At the r²SCAN level, Fe4VY [F-43m, no. 216] shows an Y 4d projected DOS at the Fermi level (states/eV per Y atom) of 0.40, a V 3d projected DOS at the Fermi level (states/eV per V atom) of 0.92 and a Fe 3d projected DOS at the Fermi level (states/eV per Fe atom) of 0.58.